Calculated properties

compound & symmetry & system & theory & result \\
\hline
GaAlNP & P3m1 & -0.8% biaxial strain in the (0001) plane & DFT (PBE) & E$_{strained}$ − E$_{unstrained}$ 1.415 meV/atom; average in-plane stress (tensile positive) -1.842 GPa \\
hcp Ru & P63/mmc & -3.6% biaxial strain in the (11-20) plane & GFN1-xTB (tight binding) & E$_{strained}$ − E$_{unstrained}$ 61.94 meV/atom; average in-plane stress (tensile positive) -20.69 GPa \\
trigonal Al$_3$SbAs$_2$ & P3m1 & [11$\bar{2}$0]–[1$\bar{1}$00] shear strain: +6.75% & DFT-LDA & E$_{strained}$ − E$_{unstrained}$ 14.43 meV/atom; shearing stress (τ) 2.817 GPa \\
monoclinic ScBN$_2$ & C2/m & (001) in-plane biaxial strain of +2.4%, no out-of-plane cell relaxation & SevenNet-l3i5 (machine-learned potential) & E$_{strained}$ − E$_{unstrained}$ 20.11 meV/atom; average in-plane stress (tensile positive) 13.09 GPa \\
monoclinic ordered Ta$_{0.75}$Nb$_{0.25}$NO & Cm & (001) in-plane biaxial strain of +3%, no out-of-plane cell relaxation & MACE-MPA-0 (machine-learned potential) & E$_{strained}$ − E$_{unstrained}$ 33.78 meV/atom; average in-plane stress (tensile positive) 12.28 GPa \\
Al4PAs3 & Amm2 & +1.8% shear strain between [001] and [010] & DFT (PBEsol) & E$_{strained}$ − E$_{unstrained}$ 1.192 meV/atom; shearing stress (τ) 0.958 GPa \\
trigonal ordered MoSe$_{1.25}$Te$_{0.75}$ & P3m1 & (0001) in-plane biaxial strain of +3.6%, no out-of-plane cell relaxation & PET-OMat-S+D3(BJ) (machine-learned potential) & E$_{strained}$ − E$_{unstrained}$ 33.22 meV/atom; average in-plane stress (tensile positive) 6.397 GPa \\
BiSbI$_6$ & - & freestanding sheet, biaxial in-plane strain ε = +1.6% & r2SCAN meta-GGA & E$_{strained}$ − E$_{unstrained}$ 1.739 meV/atom; average in-plane stress (tensile positive) 0.261 N/m \\
WC-type MoP & - & (0001)-plane biaxial strain: -1% & PET-MAD-S 1.6 (machine-learned potential) & E$_{strained}$ − E$_{unstrained}$ 3.057 meV/atom; average in-plane stress (tensile positive) -3.429 GPa \\
rock-salt BaS & Fm-3m & +1% uniaxial strain along [001] & DFT (PBE) & E$_{strained}$ − E$_{unstrained}$ 0.835 meV/atom; uniaxial stress (tension positive) 0.808 GPa \\
tetragonal TaAlBa$_2$O$_6$ & P4/mmm & (001)-plane biaxial strain: +1% & MACE-MPA-0 (machine-learned potential) & E$_{strained}$ − E$_{unstrained}$ 2.246 meV/atom; average in-plane stress (tensile positive) 2.654 GPa \\
trigonal Al$_2$GaAs$_3$ & P3m1 & (0001) in-plane biaxial strain of +1.5%, no out-of-plane cell relaxation & r2SCAN meta-GGA & E$_{strained}$ − E$_{unstrained}$ 5.849 meV/atom; average in-plane stress (tensile positive) 2.644 GPa \\